Simulation summary

Formula  Symmetry  System  Method  Computed energy gap [eV]
Sc3NiAu2  P4/mmm  on the lattice of Sc3NiZn2  HSE06  0.00